Computed values

| formula | symmetry | functional | remark | energy of mixing from La3NbO7 and Y3NbO7 in the Cmcm structure [meV/atom] |
|---|---|---|---|---|
| NbYLa2O7 | Ama2 | MACE-MPA-0 (machine-learned potential) | doubtful: the cell and its end members may not have kept one structure | -10.91 |
| LaY5Nb2O14 | C2/m | GGA-PBEsol | doubtful: it includes the strain energy of another functional's geometry | -17.37 |
| Nb2Y3La3O14 | C2 | WC | doubtful: it includes the strain energy of another functional's geometry | 4.918 |